Relaxed structures from a DFT study of Ir on Ti's site in SrTiO3 (I4/mcm)

They can include metastable forms, forms that only their symmetry keeps from distorting, and reference structures, such as a clean host or a free molecule. Many lattices were held, and may come from another functional. Learned potentials proposed many of the starting structures, and made any amorphous part.

A supercell with the defect (1 Ir, 78 O, 26 Sr and 25 Ti atoms, charge +1, net moment 2 μB), relaxed in HSE06:
130
Lattice="11.0356 -5.5178 0 8.2767 8.2767 3.913 -2.7588 2.759 11.7386" pbc="T T T"
O 8.33 -2.719 1.928
O 5.54 -0.034 1.924
O 11.057 -0.034 1.924
O 2.812 2.826 1.932
Sr 11.018 -2.747 2.002
Sr 2.744 0.002 2.007
Sr 8.246 0.011 1.996
Sr 5.498 2.762 1.998
O 12.381 1.476 3.847
O 9.64 -4.175 3.879
Ti 8.233 -2.769 3.934
O 4.229 -1.416 3.92
O 9.749 -1.416 3.93
O 6.992 -1.316 3.908
O 12.512 -1.301 3.913
O 4.123 1.338 3.865
O 9.631 1.344 3.863
O 15.124 1.33 3.864
O 1.367 1.46 3.864
O 6.879 1.457 3.854
O 4.243 4.104 3.935
O 9.748 4.114 3.913
O 15.294 4.079 3.919
O 6.989 4.225 3.905
O 12.505 4.247 3.914
O 9.552 6.879 3.863
O 6.824 6.984 3.852
Ti 5.475 -0.007 3.961
Ti 11.004 -0.016 3.969
Ti 2.72 2.75 3.962
Ti 8.254 2.738 3.962
Ti 13.805 2.695 3.964
Ti 11.085 5.44 3.959
Ti 5.511 5.479 3.968
O 5.561 0.047 5.841
O 11.079 0.056 5.834
O 2.793 2.732 5.844
O 8.301 2.74 5.835
O 13.816 2.741 5.832
O 5.55 5.562 5.849
O 11.057 5.593 5.829
O 8.292 -2.792 5.857
Sr 11.014 -2.765 5.895
Sr 2.725 -0.002 5.903
Sr 8.251 0.001 5.891
Sr 13.779 -0.019 5.91
Sr 11.018 2.74 5.91
Sr 16.545 2.749 5.902
Sr 5.493 2.752 5.907
Sr 8.261 5.509 5.908
Sr 13.771 5.513 5.921
O 8.284 8.236 5.865
Ti 8.235 -2.756 7.815
O 6.882 -1.434 7.78
O 9.637 -1.317 7.756
O 1.468 1.337 7.832
O 6.99 1.336 7.829
O 12.503 1.34 7.825
O 4.231 1.432 7.836
O 9.744 1.438 7.822
O 15.259 1.441 7.819
O 1.363 4.089 7.78
O 6.882 4.092 7.782
O 12.398 4.101 7.769
O 4.123 4.197 7.778
O 9.641 4.206 7.764
O 15.161 4.207 7.769
O 9.745 6.966 7.831
Ti 5.468 -0.001 7.867
Ti 10.987 0.002 7.876
Ti 2.713 2.759 7.872
Ti 8.228 2.759 7.875
Ti 13.746 2.751 7.877
Ti 5.472 5.519 7.873
Ti 10.986 5.515 7.877
O 6.98 6.853 7.858
Ti 8.232 8.266 7.876
O 11.055 -0.038 9.747
O 13.825 2.803 9.745
O 8.315 8.33 9.749
O 8.309 -2.706 9.751
Sr 2.73 0 9.785
O 5.56 -0.045 9.763
Sr 8.253 0.033 9.78
Sr -0.005 2.766 9.778
O 2.796 2.8 9.757
Sr 5.483 2.776 9.8
O 8.319 2.801 9.751
Sr 11.004 2.772 9.809
Sr 2.733 5.53 9.804
O 5.534 5.482 9.758
Sr 8.241 5.521 9.817
O 11.058 5.49 9.751
Sr 13.757 5.52 9.805
Sr 5.489 8.269 9.803
O 7.052 -1.334 11.743
O 4.098 1.299 11.695
O 9.623 1.309 11.69
O 6.868 1.439 11.676
O 12.368 1.444 11.664
O 1.314 1.482 11.675
Ir -2.746 2.765 11.73
O 4.238 4.074 11.748
O 9.749 4.088 11.748
O 15.257 4.081 11.742
O 1.484 4.217 11.738
O 6.991 4.197 11.737
O 12.504 4.201 11.736
O 4.103 6.836 11.691
O 9.632 6.851 11.698
O 6.872 6.968 11.678
O 12.4 6.963 11.68
O 6.982 9.721 11.738
O 9.776 -1.447 11.772
Ti 5.425 0.039 11.769
Ti 11.012 0.048 11.789
Ti 2.682 2.788 11.784
Ti 8.216 2.762 11.789
Ti 13.758 2.778 11.79
Ti 5.459 5.512 11.783
Ti 10.981 5.513 11.791
Ti 8.222 8.277 11.785
O 13.796 2.718 13.656
Sr 11.013 2.758 13.73
Sr 8.247 5.5 13.718
Sr 13.764 5.515 13.704
O 5.553 5.57 13.662
O 11.07 5.58 13.665
Sr 5.497 8.254 13.704
O 8.283 8.27 13.67
